DFT results

[MACE-MPA-0+D3(BJ) (machine-learned potential)] rhombohedral PbSi5N8 (space group R-3m): arithmetic mean of the Voigt and Reuss shear moduli = 178.0 GPa, Young's modulus (Voigt–Reuss–Hill average) = 430.4 GPa, elastic stiffness c11 = 535.7 GPa, elastic stiffness c12 = 133.8 GPa, elastic stiffness c13 = 100.2 GPa, elastic stiffness c33 = 485.2 GPa